Computed values

Task: estimate the RPBE result for diffusion of the Ag_Ti-Va_Ti complex in rock salt TiN (No. 225) (path: the lowest for long-range travel) (remark: not checked against measurements).
Answer: E_m 3.06 eV

Q: What does optB86b-vdW on r²SCAN geometries give for vacancy-mediated migration of W in TaC (No. 225) (Ta-site substitutional–vacancy pair, vacancy also on the Ta site) (remark: not checked against measurements; activation energies built on it missed their lab check)?
A: The 3D migration barrier is 5.13 eV and the peak energy of the highest impurity–vacancy exchange step, measured from the most strongly bound impurity–vacancy pair is 4.84 eV.

Q: What does r²SCAN give for diffusion of the As_P-Va_P complex in zinc blende InP (No. 216) (path: the lowest for long-range travel, charge +1)?
A: The E_m is 2.41 eV.

Task: estimate the PBEsol result for a vacant Hf site (Va_Hf) in HfSi (No. 62) (remark: the same calculation in r2SCAN missed its lab check on diffusion in compounds; a lower path may exist).
Answer: E_m (∥ a) 4.08 eV, activation energy for diffusion along a (formation + migration), stoichiometric crystal at 300 °C 6.43 eV, migration energy along the c axis 4.08 eV and defect formation energy plus migration barrier along the c axis, stoichiometric crystal at 300 °C 6.43 eV

Q: What does RPBE give for a missing aluminum atom on the L12 Al3Sc(100) surface terminated by both aluminum and scandium (unreconstructed surface, lowest-energy termination) (remark: the same calculation in r2SCAN missed its lab check on pure metals' adatoms; uses lower magnetic states in which it wasn't relaxed)?
A: The activation energy for migration is 2.44 eV and the activation energy for diffusion (formation + migration), stoichiometric crystal at 300 °C is 3.45 eV.

Q: What does PBEsol give for diffusion of the Ge interstitial or interstitialcy along the Σ5 (210)[001] symmetric tilt grain boundary in diamond-cubic Si (net charge 0 e) (remark: not checked against measurements)?
A: The ΔE_m ([001]) is 0.67 eV, the ΔE_m ([1-20]) is 0.93 eV, the lowest-direction migration energy relative to bulk is 0.17 eV and the migration barrier in the easiest direction minus the bulk's, plus the segregation energy is -1.11 eV.

Q: What does RPBE give for Pt on Al's site paired with one Al vacancy in PtAl2 (Fm-3m) (remark: the same calculation in r2SCAN missed its lab check on diffusion in compounds; its lowest form is 2 × Al vacancy plus Pt interstitial; a lower path may exist)?
A: The E_m is 1.44 eV, the activation energy for diffusion (formation + migration), stoichiometric crystal at 300 °C is 5.01 eV and the migration barrier relative to the lowest metastable state along the path is 0.78 eV.

Task: estimate the optB86b-vdW on r²SCAN geometries result for vacancy-mediated migration of Al in Ta2N (No. 162) (Ta-site substitutional–vacancy pair, vacancy also on the Ta site) (remark: not checked against measurements; activation energies built on it missed their lab check).
Answer: migration barrier within the (001) plane 3.44 eV, upper-bound activation energy for migration in three dimensions 3.76 eV and peak energy of the highest impurity–vacancy exchange step, measured from the most strongly bound impurity–vacancy pair 0.81 eV

Q: What does RPBE give for Ta_ads on Si-terminated C40-TaSi2(10-10) (topmost atoms moved to the most favorable positions found, as-cut periodicity retained) (remark: the same calculation in r2SCAN missed its lab check on pure metals' adatoms; its lowest form is Ta on Si's site plus Si adatom; a lower path may exist; may not be converged with the cell's size; this form of the face wouldn't be stable in equilibrium)?
A: The migration energy E_m for motion along [010] is 1.42 eV, the ΔE_f + ΔE_m for diffusive transport along [010], stoichiometric crystal at 300 °C is 2.96 eV and the energy of the saddle point for diffusion in the [010] direction with respect to the unreconstructed defect is 0.85 eV.

Task: estimate the PBEsol result for H migration by the interstitial mechanism in Ni (Fm-3m) (path: the lowest for long-range travel).
Answer: E_m 0.47 eV

Task: estimate the PBEsol result for diffusion of the O vacancy along the (-111) twin boundary in monoclinic ZrO2 (net charge +2 e) (remark: not checked against measurements; no finite-size charge correction; the two grains differ in potential).
Answer: ΔE_m ([101]) 0.75 eV, migration energy barrier for the in-plane direction perpendicular to [101] 1.05 eV and lowest-direction migration energy relative to bulk 0.08 eV

Task: estimate the optB86b-vdW on r²SCAN geometries result for vacancy-mediated migration of Ag in TaN (No. 187) (N-site substitutional–vacancy pair, vacancy also on the N site) (remark: not checked against measurements; an upper bound; activation energies built on it missed their lab check).
Answer: migration barrier within the (001) plane 3.59 eV, upper-bound activation energy for migration in three dimensions 4.61 eV and peak energy of the highest impurity–vacancy exchange step, measured from the most strongly bound impurity–vacancy pair 1.32 eV

Q: What does HSE06 on r²SCAN geometries give for Mo migration by the vacancy mechanism in Ti2N (P42/mnm) (on Ti's site, paired with a vacancy of Ti) (remark: not checked against measurements; a hybrid on so coarse a k-mesh is unreliable in a metal; activation energies built on it missed their lab check)?
A: The 3D migration barrier is 3.34 eV and the peak energy of the highest impurity–vacancy exchange step, measured from the most strongly bound impurity–vacancy pair is 3.34 eV.

Task: estimate the RPBE result for interstitial Al (Al_i) in AlAu (No. 11) (β = 92°) (remark: the same calculation in r2SCAN missed its lab check on diffusion in compounds; a lower path may exist).
Answer: activation energy for migration across (100) 0.42 eV, activation energy of diffusion, formation plus migration, across (100), stoichiometric crystal at 300 °C 2.14 eV, migration energy along the b axis 0.08 eV, activation energy for diffusion along b (formation + migration), stoichiometric crystal at 300 °C 1.79 eV, activation energy for migration across (001) 0.61 eV and activation energy of diffusion, formation plus migration, across (001), stoichiometric crystal at 300 °C 2.32 eV

Q: What does PBEsol give for a surface Pt vacancy on Pt-terminated Pt2Si(101) (I4/mmm phase) (unreconstructed surface, lowest-energy termination) (remark: the same calculation in r2SCAN missed its lab check on pure metals' adatoms; this ideal face wouldn't be stable in equilibrium)?
A: The migration energy E_m for motion along [010] is 1.07 eV and the hopping barrier across [010] is 1.18 eV.

Q: What does PBEsol give for O_i diffusion in hexagonal close-packed Ti (path: the lowest for long-range travel)?
A: The E_m is 2.18 eV.